{"formula": "LaSmSiO5", "sg": "I4/mmm", "xc": "r²SCAN", "ΔEf [eV/atom]": -3.37}
{"formula": "CdSn2As2", "sg": "Pc", "xc": "r2SCAN+rVV10", "mass density [g cm⁻³]": 6.23, "energy above the convex hull of competing phases [meV/atom]": 26, "cohesive energy Ec [eV/atom]": 3.00, "DOS at the Fermi level [per eV per atom]": 0.01}
{"formula": "Zn4CO", "sg": "P1", "xc": "r²SCAN", "volume per atom [Å^3/atom]": 13.2}
{"formula": "Ta2O3", "sg": "P4/m", "xc": "r2SCAN+rVV10", "shear modulus [GPa]": 110, "tensile modulus [GPa]": 286}